DFT results

1. Hf3Se5Te (R3): HSE06+D3 volume 26.5 Å³/atom
2. GaPOTeSe2 (P1): r²SCAN calculated band gap 1.69 eV
3. Zr3S4Te2 (P3m1), -1% (0001) biaxial strain: DFT-LDA calculated band gap 0.00 eV
4. RbLaSnBr6 (P312), -1% (11-20) biaxial strain: HSE calculated band gap 4.28 eV
5. SrCaAl4Pt2Pb2 (Amm2): HSE bulk modulus 72 GPa
6. Cd4ZnSeTe4 (I-4m2): PET-MAD-S 1.6 (machine-learned potential) lowest optical phonon at the zone centre (negative if imaginary) 29.86 cm⁻¹
7. Ta2NiAl3 (P63/mmc), pressurized to 20 GPa: DFT-LDA calculated band gap 0.00 eV
8. Pt3CuAl2 (P3m1): HSE volume 14.7 Å³/atom
9. Mo2SiGe3 (C2): r²SCAN density of states within about 0.2 eV of the Fermi level 0.181 states/eV per atom, Drude plasma energy (mean over directions) 1.546 eV, resistivity times mean free path, ρλ (mean over directions) 71.92 10⁻¹⁶ Ω m²
10. InAl2AsSb2 (P3m1): r²SCAN (remark: without LO-TO splitting) highest zone-center phonon 331 cm-1
11. NaLiHfF6 (P312): DD-r2SCANH calculated smallest direct gap 13.81 eV
12. SrCaSn2O6 (Amm2): EV93 electron effective mass 0.36 m_e
13. B4NAs2Bi (I-4): SevenNet-l3i5 (machine-learned potential) shear modulus (Hill average) 65.73 GPa, Young's modulus (Hill average) 168.7 GPa, elastic constant C11 182.2 GPa, elastic constant C12 87.24 GPa, elastic constant C13 108.2 GPa, elastic constant C33 206.0 GPa
14. SrMg6InGa (P4mm): PET-OMat-S (machine-learned potential) bulk modulus 35 GPa
15. Nb2Cr3Mo (R-3m): DFT-LDA volume 14.1 Å³/atom
16. TiMoNbIr (F-43m), on the lattice of TiTaNbIr: GGA-PBEsol resistivity at 300 K 40.9 μΩ cm